MACE-MPA-0 (machine-learned potential) run on ZnCdO₂ (zinc cadmium oxide) in #123, +2.4% (100) biaxial strain finished: lowest optical phonon frequency at Γ (imaginary shown as negative) = -150.2 cm^-1